Simulation summary

Task: estimate the r²SCAN result for the Si_2Ge≡Ge• dangling bond with added F, near the SiO2/relaxed Si0.75Ge0.25(001) interface (d_int = 1.4 Å (in Si0.75Ge0.25, from interface #1)) (remark: one site in one model; the site was built around H, so may be tight; a lower structure may be missing; not checked against measurements).
Answer: fluorine binding energy relative to the interstitial 7.1 Å inside Si0.75Ge0.25, with the Fermi level at the valence band maximum of Si0.75Ge0.25 (positive if bound) 1.55 eV, dissociation energy to interstitial F 7.1 Å inside the Si0.75Ge0.25, Fermi level at the middle of the Si0.75Ge0.25 band gap 1.89 eV and energy gained by moving F from an interstitial site 7.1 Å into Si0.75Ge0.25 to the bound site, EF at the conduction-band edge of Si0.75Ge0.25 1.58 eV